NbCoNiAl (F$\bar{4}$3m, cubic), at a pressure of 4.5 GPa by PBEsol+DMFT → largest lasting moment of a d shell in the paramagnet 0.442 μB, largest instantaneous moment of a d shell 1.718 μB, mass enhancement of the quasiparticles 1.528
ZrHfNbN$_{3}$ (P3m1, trigonal), -1.5% (0001) biaxial strain by PBEsol+DMFT → largest lasting moment of a d shell in the paramagnet 0.066 μB, largest instantaneous moment of a d shell 1.601 μB, mass enhancement of the quasiparticles 1.052